Simulation summary

scalar-relativistic r2SCAN run on pair of neutral Al and Zr atoms in vacuum, state: lowest found, ratio: interaction energy / unscreened nuclear repulsion energy (remark: not checked against measurements) finished: screening function at r = 0.5 Å = 0.0703, screening function at r = 0.6 Å = 0.0471, screening function at r = 0.7 Å = 0.0331, screening function at r = 0.8 Å = 0.0246
r2SCAN + Boltzmann transport run on Pd/Si-terminated Fe2P-type Pd2Si(0001) under a thin melt-quenched TiN layer, layer of 44 atoms per nm², mean of 2 samples, cut with its top layer 1.75 Å above the next (Pd/Si) layer, termination variant 1, 145 Å² surface cell (remark: this method missed its lab check on pure metals; a learned potential made the layer; so thin a layer can crystallize, which makes the result depend on the cell) finished: diffuse scattering fraction 1 - p (0 for specular scattering) = 0.824, thickness-normalised excess resistivity Δρ·d for one surface of a thick film = 41.08 μΩ cm nm
r2SCAN+rVV10 run on a free-standing (101) film of 5 cation layers cut from tetragonal (P42/nmc) HfO2, indexed on a 3.6 × 3.6 × 5.2 Å cell, with 1 HF taken up on each face per 45 Å² cell (remark: not checked against measurements) finished: interlayer relaxation between cation layers 1 and 2 relative to the bulk (numbered from the surface, averaged over both faces) = -0.9 %, interlayer relaxation between cation layers 2 and 3 relative to the bulk (numbered from the surface, averaged over both faces) = -0.2 %
ωB97M-V//r2SCAN+rVV10 run on acetylacetone (enol) adsorbed on bare Si(100), with buckled dimers (p(2×2)), coverage 0.85 per nm², reacted: split into C5H7O (on Si) and OH (on Si), 1 C-O bond opened (remark: the same calculation in r2SCAN+rVV10 missed its lab check; other products may be lower) finished: adsorption energy with surface reaction, referenced to the gas-phase molecule (exothermic negative) = -3.72 eV
HSE06 on r2SCAN geometries run on low-density amorphous InGaZnO₄ (4.75 g/cm³), In atom (neighbours O at 2.06, 2.14, 2.14, 2.17 and 2.26 Å; nearest metal Zn at 3.20 Å; 5.04 Å from the defect) at an O vacancy (charge +1; the missing O was bonded to 1 In, 1 Ga and 1 Zn; nearest metals In at 1.7 Å, Zn at 1.9 Å, Ga at 2.7 Å, Zn at 2.9 Å and Zn at 3.6 Å) (remark: not checked against measurements; a learned potential made the glass; this method's Ga and In couplings were 30 to 70% too small in two measured radicals; the isotropic part lacks core polarization; this form is never the stable one in HSE06) finished: Fermi contact term for ¹¹⁵In = 130 MHz, principal ¹¹⁵In hyperfine coupling constant of least magnitude = 127 MHz, ¹¹⁵In A-tensor principal value (middle by absolute value) = 128 MHz, ¹¹⁵In hyperfine coupling tensor principal component (largest in magnitude) = 136 MHz
r2SCAN-D4//PBE0-D3(BJ) run on gas-phase reaction Ir(acac)(cod) → Ir(cod) + acac, acac: acetylacetonate, cod: 1,5-cyclooctadiene (remark: not checked against measurements) finished: reaction enthalpy ΔrH at T = 298 K = 491.1 kJ mol⁻¹
r²SCAN run on MgO [Fm-3m], P on O's site, charge -1 (remark: such values missed their lab check) finished: O 1s core-electron binding energy shift ΔCEBE referenced to defect-free bulk (initial-state model, mean of 9 atoms at a distance of 3.1 Å from the defect centre) = -0.61 eV
r²SCAN run on amorphous ternary oxide containing gallium and zinc in a mole ratio of 1 to 5, O atom (bonded to 1 Ga and 2 Zn; 3.28 Å from the defect) at an O vacancy holding one H (charge +1; as H on metal; the missing O was bonded to 4 Zn; nearest metals Zn at 1.8 Å, Zn at 1.9 Å, Zn at 1.9 Å, Zn at 2.7 Å and Ga at 3.8 Å) (remark: such values missed their lab check; a learned potential made the glass) finished: ¹⁷O quadrupolar coupling constant C_Q = 4.26 MHz, asymmetry parameter η of the electric field gradient tensor = 0.77
r²SCAN run on Si dangling bond backed by two O and one Si near the SiO₂/Si(001) interface (model 2), 0.9 Å into the amorphous SiO2 from interface 1, total charge +1, reaction: Si-H + H in a bond of the channel → bare Si + H2 (remark: one path at one site in one model; the bonds that change differ from those named; only H's modes are counted; the same calculation in HSE06 missed its lab check) finished: zero-point energy correction to the forward activation energy, with hydrogen = -0.117 eV, ZPE correction to the forward barrier (D) = -0.083 eV, change in reverse barrier height due to zero-point energy, H case = 0.031 eV, ZPE correction to the reverse activation energy (D) = 0.022 eV, zero-point energy contribution to ΔE of reaction, with hydrogen = -0.148 eV, ΔZPE of reaction for D = -0.105 eV
transition-state theory on HSE06-D3(BJ)//r2SCAN+rVV10 run on H-terminated Si(001)-(2×1) with one subsurface Ge atom directly below the reaction site, reaction Si3H8(g) + H* → SiH3* + Si2H6(g) (exchange with a surface group; the molecule's Si atom gives one of its own H atoms to the leaving group, and takes the surface's) at a surface Si atom, in-plane supercell area 2.36 nm² (remark: not checked against measurements; a higher saddle may lie on the way; a lower path may exist) finished: log10 r (r in s⁻¹ per free site), from the gas phase at 1 Torr and 400 °C = -8.7, log10 r (r in s⁻¹ per free site), from the gas phase at 1 Torr and 600 °C = -6.4, log10 r (r in s⁻¹ per free site), from the gas phase at 1 Torr and 800 °C = -4.9, log10 r (r in s⁻¹ per free site), from the gas phase at 1 Torr and 1000 °C = -3.8, log10 of the surface reaction rate constant in s⁻¹, starting from the adsorbed state, at 400 °C = -1.4, log10 of the surface reaction rate constant in s⁻¹, starting from the adsorbed state, at 600 °C = 1.8
rev-vdW-DF2 run on the reaction CH2CHCH* + O* → CH2CHC* + OH* on Rh(111) (remark: this method missed its lab check) finished: ΔE‡ from the separately adsorbed reactants = 1.26 eV
r²SCAN run on 4H-SiC [P63mc], B on C's site next to O on C's site, 4H polytype, charge +1, Cs symmetry, local vibrational mode: the only one, mainly a stretch of Si-B (remark: may lie within the host's longitudinal optical band) finished: fraction of the mode's kinetic energy localized on the defect's B atom = 0.66, mode KE fraction on one Si (1.85 Å from defect B) = 0.13, inclination to the c axis of the motion of the boron atom in the defect = 83 degrees
r²SCAN run on amorphous In-Ga-Zn oxide (In:Ga:Zn = 4:1:1), Zn atom (bonded to 4 O; 2.58 Å from the defect) at interstitial H (charge +1; as a hydroxyl; nearest metals In at 2.3 Å, In at 2.6 Å, Zn at 2.6 Å, In at 2.6 Å and In at 2.8 Å) (remark: such values missed their lab check; a learned potential made the glass) finished: ⁶⁷Zn C_Q = -27.8 MHz, asymmetry parameter η of the electric field gradient tensor = 0.61
GGA-PBEsol run on H/Ge(110) (H-capped everywhere but the reacting site), band of the antisymmetric deformation of GeH3 bonded to Ge (2 modes per cell) at the reacting site before the step GeH3* → GeH* + H2(g) (at two bonded surface atoms (Ge-GeH3 and Ge-H)), 1.4 nm² per periodic cell finished: intensity-weighted average harmonic wavenumber = 834 cm^-1
r2SCAN with spin–orbit coupling + Boltzmann transport with a constant mean free path run on mitrofanovite Pt₃Te₄ [R-3m], geometry optimized at the r²SCAN level (remark: not checked against measurements; without dispersion, so weakly bound layers or chains may lie too far apart) finished: transverse Lorentz-force magnetoresistance Δρ/ρ (mean over three axes, B × MFP = 100 T nm) = 1.3 %, transverse Lorentz-force magnetoresistance Δρ/ρ (mean over three axes, B × MFP = 1000 T nm) = 46 %, longitudinal orbital MR ratio [ρ(B) − ρ(0)]/ρ(0) at Bℓ = 100 T nm, three-axis mean = 1.4 %, longitudinal orbital MR ratio [ρ(B) − ρ(0)]/ρ(0) at Bℓ = 1000 T nm, three-axis mean = 58 %
r2SCAN on r2SCAN+rVV10 geometries run on gaseous bis(tert-butyl)tellurium (Te(tBu)2), C atom (bonded to 3 H and C; one of 6 alike), in the isolated-molecule limit finished: ground-state q_Bader(C) = 0.04 e, C Bader charge (core-hole state, incl. hole charge) = -1.09 e, highest minus lowest initial-state C 1s core-level shift (CLS) among like atoms = 0.10 eV